Calculated properties

## MgCd2ZnSe4 in Pmm2, No. 25
PET-MAD-S 1.6+D3(BJ) (machine-learned potential) results
frequency of the lowest Γ-point optical mode (negative values denote imaginary frequencies): 42.39 cm⁻¹
average κL at 300 K: 6.375 W m-1 K-1
mean κ_lat of the monoisotopic crystal at T = 300 K: 6.546 W m-1 K-1

## L12 Fe3Ga in Pm-3m, No. 221, +1% biaxial strain in the (001) plane
r2SCAN results
frequency of the lowest Γ-point optical mode (negative values denote imaginary frequencies): 196.8 cm⁻¹

## W in Pm-3n, No. 223, -0.75% biaxial strain in the (001) plane
spline MEAM (force field) results
frequency of the lowest Γ-point optical mode (negative values denote imaginary frequencies): 83.58 cm⁻¹

## SnGe7 in I-42m, No. 121
PET-OMAD-S (machine-learned potential) results
frequency of the lowest Γ-point optical mode (negative values denote imaginary frequencies): 61.36 cm⁻¹

## PtS in R3m, No. 160
HSE06 results
frequency of the lowest Γ-point optical mode (negative values denote imaginary frequencies): 84.72 cm⁻¹

## SrIrRhB2 in I-4m2
PBEsol results
frequency of the lowest Γ-point optical mode (negative values denote imaginary frequencies): 98.30 cm⁻¹

## ScCoH6 in R-3m, No. 166
PBEsol results
frequency of the lowest Γ-point optical mode (negative values denote imaginary frequencies): -30.33 cm⁻¹

## Al3B2As5 in I-4m2, No. 119
PBEsol results
frequency of the lowest Γ-point optical mode (negative values denote imaginary frequencies): 64.31 cm⁻¹
average κL at 300 K: 29.68 W m-1 K-1
in-plane (⊥ c) lattice thermal conductivity at 300 K: 35.48 W m-1 K-1
mean κ_lat of the monoisotopic crystal at T = 300 K: 30.32 W m-1 K-1

## CaYZn2Ge2 in P-3m1, No. 164, on the lattice of CaYCu2Ge2
r2SCAN results
remark: doubtful: it relaxed to a cell whose proportions differ from the given one's by over 8%
frequency of the lowest Γ-point optical mode (negative values denote imaginary frequencies): 83.26 cm⁻¹

## HfPdZn4 in P6/mmm
MACE-MPA-0 (machine-learned potential) results
frequency of the lowest Γ-point optical mode (negative values denote imaginary frequencies): 65.12 cm⁻¹

## Ca3TaO4 in P2/c, No. 13
PBEsol results
frequency of the lowest Γ-point optical mode (negative values denote imaginary frequencies): -72.88 cm⁻¹

## In2S3 in R-3c, +0.5% biaxial strain in the (10-10) plane
PBEsol results
frequency of the lowest Γ-point optical mode (negative values denote imaginary frequencies): 61.65 cm⁻¹